Calculated properties

Within DD-RSH-CAM, chlorogermane (GeH3Cl) in #36 (on the lattice of SiH3Cl) is found to have a calculated bandgap energy of 8.3 eV.

Within r2SCAN+D3(BJ), CH4N2Se in P21212 is found to have an effective mass of electrons of 1.23 mₑ.

Within rev-vdW-DF2, orthorhombic germanium telluride (at 2 GPa) is found to have a median ħω of optical transitions of 1.142 eV.

potassium fluorozirconate (K2ZrF6) in #189 was studied in GGA-PBEsol (remark: doubtful), where its hole eff. mass (directional harmonic avg.) equals 7.758 mₑ.

ReTe2Cl12 in #2 (-1.2% uniaxial strain along [001]) was studied in r2SCAN+rVV10, where its net spin moment equals 0.2 μB per atom.

RhCo2Ni in #25 (+1.5% biaxial strain in the (001) plane) was studied in GGA-PBEsol, where its mean atomic volume equals 12 Å3/atom.

Cu2CdGeSe2Te2 in #42 (-2.4% uniaxial strain along [100], other dimensions held) was studied in r²SCAN, where its mean nearest-neighbour (NN) spacing equals 2.479 Å, its minimum first-shell distance around Te equals 2.537 Å and its longest Te–neighbour distance in the first coordination sphere equals 2.795 Å.

thortveitite-type copper pyroarsenate (+1.6% uniaxial strain along [001]) was studied in r²SCAN, where its largest single-site spin moment (m_max) equals 0.704 μ_B, its elastic strain energy equals 0.601 meV atom⁻¹ and its uniaxial tensile stress (negative in compression) equals 1.177 GPa.